DFT results

formula  symmetry  functional  calculated lowest direct band-gap energy E_dir [eV]
Sn5SiN8  R-3m  r²SCAN  0.867